Within PET-OMat-S (machine-learned potential), the neutral phosphorus vacancy (V_{P}) in Al3As2P (P3m1) (supercell size: 54 atoms, reference: pure elements) is found to have a ΔEf of 3.97 eV. A (010)-oriented surface of IrMoO5 (Amm2) (9.9 Å thick layer) was studied in GGA-PBE, where its surface energy equals 0.63 J/m2. The neutral nitrogen self-interstitial (N_{i}) in GaIn2N5Sc2 (Cm) (30-atom simulation cell) was studied in r²SCAN, where its total magnetization of the cell equals 1 Bohr magnetons and its largest local spin magnetic moment μ_spin equals 0.194 Bohr magnetons. GaAlN2 (R3m) was studied in r2SCANh, where its calculated maximum gap around the Fermi energy equals 3.955 eV and its calculated E_LUMO − E_HOMO equals 3.955 eV.